Simulation summary

1. Mo1 W4 [#87]: r2SCAN formation energy 0.0 eV per atom
2. Co1 Fe6 Ge1 [#166]: r2SCAN formation energy -0.1 eV per atom
3. bismuth oxyfluoride [#82]: r2SCAN formation energy -1.9 eV per atom
4. N2 Nb1 V1 [#194]: r2SCAN formation energy -1.3 eV per atom
5. Rh1 W2 Zn1 [#59]: r2SCAN formation energy 0.1 eV per atom
6. Mo1 N5 Ti3 [#11]: r2SCAN formation energy -1.4 eV per atom
7. Ga1 Ti1 V5 Zn1 [#65]: r2SCAN formation energy -0.2 eV per atom
8. ScTaF8 [P21]: r2SCAN+rVV10 formation energy -3.8 eV per atom
9. Cu5 Mg1 O8 [#14]: r2SCAN formation energy -1.0 eV per atom
10. Nb2 Se5 Ta1 [#8]: r2SCAN+rVV10 formation energy -1.0 eV per atom
11. zinc molybdate [#82]: r2SCAN formation energy -1.9 eV per atom [measured: ZnMoO4 (P-1): formation enthalpy = -1139.7 kJ/mol]
12. Au2GeMoO6 [C2/m]: r2SCAN formation energy -1.3 eV per atom
13. Nb1 U2 [#191], treated as non-magnetic: r2SCAN formation energy 0.0 eV per atom
14. Hf2PNS [P21/m]: r2SCAN+rVV10 formation energy -1.7 eV per atom
15. As1 I2 Rb1 Sr2 [#143]: r2SCAN formation energy -1.7 eV per atom
16. Cu3 In1 O6 [#14]: r2SCAN formation energy -0.9 eV per atom